DFT results

PBEsol run on beta-Zn2V2O7 in C2/m, +5.4% shear strain between [010] and [100] (remark: doubtful: it relaxed to a cell whose proportions differ from the given one's by over 8%) finished: CBM effective mass = 1.38 m0
HSE06 run on CaY2ZrO6 in R3, +4.5% [0001]/[11-20] shear strain finished: CBM effective mass = 0.61 m0
r2SCAN run on Tl2PbGe2Te4 in C2/m (remark: doubtful) finished: CBM effective mass = 0.29 m0
r2SCAN run on double perovskite Ca3WO6, +2.4% uniaxial deformation along [100] finished: CBM effective mass = 1.15 m0
MN15-L run on RbBaRhF6 in F-43m finished: CBM effective mass = 1.40 m0
r2SCAN run on MgCl2, sheet, +0.5% biaxial strain in its plane finished: CBM effective mass = 0.40 m0
PBEsol run on ZrSnSe2S2 in P-4 finished: CBM effective mass = 0.66 m0
HSE03 run on Ge2H6O2Se in Cmcm finished: CBM effective mass = 0.87 m0
r2SCAN run on wurtzite BP in P63mc, +4.5% shear strain between [1-100] and [11-20] finished: CBM effective mass = 0.31 m0 [measured: unstrained BP (zincblende, F-43m): electron mass 0.67 m_e (300 K)]
r2SCAN run on Na2HfF6 in P-31m finished: CBM effective mass = 0.59 m0
LDA run on YF3 in P6_3/mmc finished: CBM effective mass = 2.29 m0
r2SCAN+D3(BJ) run on Sn6H16O4P2 in P-1 finished: CBM effective mass = 0.57 m0
r2SCAN+rVV10 run on Mg3FeO4 in Cmmm (remark: not the ground state; doubtful) finished: CBM effective mass = 3.91 m0
r2SCAN+rVV10 run on C6H7NO3 in P2_1/m, at a pressure of 3 GPa finished: CBM effective mass = 2.53 m0
mTASK run on MgMnCl6 in P312 finished: CBM effective mass = 1.41 m0
HSE06 run on InGa3Al4As8 in C2, at a pressure of 1.5 GPa finished: CBM effective mass = 0.18 m0
PBEsol run on Ca2CrNbO6 in C2/m finished: CBM effective mass = 0.69 m0
r2SCAN run on Ba3MgTa2S9 in P-3m1 finished: CBM effective mass = 0.29 m0
M06-SX run on Cd3Hg3SSe5 in P3m1 finished: CBM effective mass = 0.06 m0
rev-vdW-DF2 run on CO in Pnma, at 0.5 GPa finished: CBM effective mass = 1.35 m0
HSE06 run on RbCdCl2Br in P4/mmm, +2% uniaxial strain along [001] finished: CBM effective mass = 0.24 m0
LDA (VWN) run on SbOBr in P4/nmm finished: CBM effective mass = 0.35 m0
SCAN+rVV10 run on BiGaSO6 in P312 finished: CBM effective mass = 0.67 m0
GLLB-SC run on MgScAlTe4 in I-4, +1% uniaxial deformation along [110] finished: CBM effective mass = 0.56 m0
HSE06 run on LiCdInSe3 in Cm, (010) in-plane biaxial strain of +3% finished: CBM effective mass = 0.18 m0
r2SCAN+rVV10 run on PdGa2F8 in C2/m (remark: doubtful) finished: CBM effective mass = 4.91 m0
HSE06 run on K4WO5 in I4, ε_biax = +2% in the (110) plane, all other strains zero finished: CBM effective mass = 0.69 m0
r2SCAN+rVV10+SOC run on K2Li2HfS4 in C2/m, +3.38% [010]/[001] shear strain (remark: doubtful) finished: CBM effective mass = 0.56 m0
r2SCAN run on AgCdF3 in Pm-3m finished: CBM effective mass = 0.46 m0
PBEsol run on Pb5S2SeTe2 in I4mm finished: CBM effective mass = 0.66 m0
HSE06+D3 run on BrI in Cmcm, (001) in-plane biaxial strain of -3% finished: CBM effective mass = 0.78 m0
AM05 run on B1 CsF finished: CBM effective mass = 0.41 m0